r2SCAN with HSE06 band edges run on HfZrO4 [P-1], interstitial Pd, an ordered alloy (remark: a lower state may be missing; less sure for a partly filled d or f shell; the host's gap may be too narrow) finished: (0/2-) defect level above the top of the valence band = 4.72 eV, (0/2-) defect level below the bottom of the conduction band = 0.66 eV
HSE run on α-Al2O3 [R-3c], Ge on Al's site next to Mg on Al's site, in its lowest form at each charge (remark: not checked against measurements) finished: (+/0) defect level above the top of the valence band = 0.21 eV, shift per unit pressure of the (+1/0) defect level measured from the valence band edge, E_T − E_V = -9 meV/GPa, d[E_C − ε(+1/0)]/dP = 61 meV/GPa
DD-RSH-CAM run on hexagonal La2O3 [P-3m1], Ba on La's site (remark: r2SCAN misplaces the host's 4f levels; the host's gap may be too wide; this method missed its lab check) finished: (+/-) defect level above the top of the valence band = 1.87 eV, (+/-) defect level below the bottom of the conduction band = 4.36 eV
r2SCAN with HSE06 band edges run on Si2ON2 [Cmc21], P on Si's site (remark: an unsure finite-size correction; the host's gap may be too narrow; this method missed its lab check) finished: (-/3-) defect level above the top of the valence band = 5.90 eV, (-/3-) defect level below the bottom of the conduction band = 0.71 eV
DD-RSH-CAM run on hexagonal indium mononitride, Mn atom occupying an In lattice site (Mn_In) (remark: an unsure finite-size correction; a less sure level; less sure for a partly filled d or f shell; a charge may not be stable; this method missed its lab check) finished: (2+/+) defect level above the top of the valence band = 0.14 eV, (2+/+) defect level below the bottom of the conduction band = 0.54 eV
HISS run on monoclinic hafnium(IV) oxide [P2_1/c], vacancy-Y pair (v_O–Y_Hf), O sublattice position coordinated by 3 Hf atoms, mean separation 2.08 Å, total spin magnetization 0 μB (charge state -1), 1 μB (charge state -2) (remark: the pair isn't bound at some charges; this method missed its lab check) finished: (-/2-) defect level above the top of the valence band = 6.34 eV, (-/2-) defect level below the bottom of the conduction band = 0.23 eV
DD-r2SCAN run on diamond cubic Si [Fd-3m], Sn on Si's site next to Zn on Si's site, net spin 1 μB at charge -1 and 0 μB at charge -2 finished: (-/2-) defect level above the top of the valence band = 0.92 eV, (-/2-) defect level below the bottom of the conduction band = 0.22 eV
HSE run on rhombohedral barium metatitanate, Fe atom occupying a Ti lattice site (Fe_Ti) (remark: less sure for a partly filled d or f shell; a charge may not be stable; the host's gap is unsure; this method missed its lab check) finished: (2+/+) defect level above the top of the valence band = 0.62 eV, (2+/+) defect level below the bottom of the conduction band = 3.54 eV
r²SCAN run on wurtzite AlN [P63mc], Ca on Al's site next to a vacancy of N, net spin 1 μB at charge +1 and 0 μB at charge 0 (remark: this method missed its lab check) finished: (+/0) defect level above the top of the valence band = 1.27 eV, (+/0) defect level below the bottom of the conduction band = 3.63 eV
rev-vdW-DF2 run on vacancy of Pt beside an adatom of H in free-standing monolayer 1T-PtSe2 (remark: an unsure charge correction; such values missed their lab check) finished: (-/2-) defect level above the top of the valence band = 2.02 eV, (-/2-) defect level below the bottom of the conduction band = -0.72 eV, vacuum-aligned ε(-1/-2) = -3.84 eV
HSE run on Al8As7Sb [F-43m], O in an interstitial position (O_i), ordered phase of the alloy (remark: a lower state may be missing; may be too deep; a charge may not be stable; this method missed its lab check) finished: (0/-) defect level above the top of the valence band = 0.38 eV, (0/-) defect level below the bottom of the conduction band = 1.28 eV
HSE run on indium gallium zinc oxide [P2/m], O-O pair (O_i–O_i), ordered-cation model, N↑ − N↓ equivalent to 0 μB at q = +2 and 1 μB at q = +1, q = +2 not in its lowest-energy configuration but a metastable one (remark: one charge is never the lowest (negative U); the pair isn't bound at some charges) finished: (2+/+) defect level above the top of the valence band = 0.25 eV, (2+/+) defect level below the bottom of the conduction band = 2.77 eV
r²SCAN run on excess Ir atom in non-crystalline Ta3N5, energetically preferred site of each cell, arithmetic mean over cells (remark: not checked against measurements; a learned potential made the glass) finished: (3+/+) defect level above the top of the valence band = 1.00 eV
DD-r2SCAN run on β-gallium sesquioxide, Re atom occupying a Ga lattice site (Re_Ga), Ga sublattice position coordinated by 6 O atoms, mean separation 2.00 Å, total spin magnetization 1 μB (charge state +3), 2 μB (charge state +2) finished: (3+/2+) defect level above the top of the valence band = 1.54 eV, (3+/2+) defect level below the bottom of the conduction band = 4.01 eV
DD-RSH-CAM run on Al2AsSb [P-4m2], Co atom occupying an Al lattice site (Co_Al), ordered phase of the alloy (remark: spin-orbit coupling matters here, and is left out; may be too deep; less sure for a partly filled d or f shell; this method missed its lab check) finished: (0/-) defect level above the top of the valence band = 0.32 eV, (0/-) defect level below the bottom of the conduction band = 1.11 eV
G₀W₀@r2SCAN + r2SCAN relaxation energies run on GaAl3P4 [P-43m], As on Al's site, an ordered alloy (remark: not converged with the cell's size; not checked against measurements) finished: (2+/+) defect level above the top of the valence band = 1.09 eV, (+/0) defect level above the top of the valence band = 1.55 eV